According to r2SCAN, an upper bound, CdBeS2 (Pna21) has a potential well depth ΔE of the polar state of 194.4 meV atom⁻¹ and a polarization switching barrier of 194.4 meV atom⁻¹.